DFT results

Within r²SCAN, silver replacing tantalum (AgTa) in tantalum disilicide (space group No. 180) (element-rich limits at μ$_{i}$ = μ$_{i}$(pure element) or where a vacancy formation energy reaches zero, other compounds neglected) (remark: not checked against measurements) is found to have a solution energy (Ta-rich, Ag from bulk Ag) of 4.17 eV and a solution energy (Si-rich, Ag from bulk Ag) of 2.79 eV.
Within r²SCAN-D4//ωB97X-D3(BJ), bond scission in a free Te(NCO)$_{2}$ molecule to form Te(NCO) and NCO (remark: not checked against measurements) is found to have a bond dissociation energy at 0 K of 2.40 eV.
The reaction [C2H3O2]* + MoO2Cl2 → Cl* + [C2H3O2]MoO2Cl* at a full inhibitor layer of acetic acid (bound by AcOH + OH* → C2H3O2* + H2O; 5.7 per nm²), less one molecule per cell, on wurtzite CoO(0001) with 5.7 bridging OH per nm² (a model of native cobalt oxide) (1.40 nm² supercell) was studied in r²SCAN+rVV10 (remark: not checked against measurements; from a constrained structure, not a true saddle), where its transition-state energy (relative to the separated reactants) equals -0.60 eV and its activation barrier (from the adsorbed state) equals 1.25 eV.
interstitial H in the near-interface region of the Al$_{2}$O$_{3}$/GaN(0001) system (z = 3.5 Å into the GaN from interface 2, GaN N face (000$\bar{1}$) against Al$_{2}$O$_{3}$, coordination 1 N (q = +1) and 3 Ga (q = -1)) was studied in r²SCAN (remark: one site in one model; shallow levels aren't counted; its depth differs with its charge), where its stable charge across the gap of GaN equals 1 e.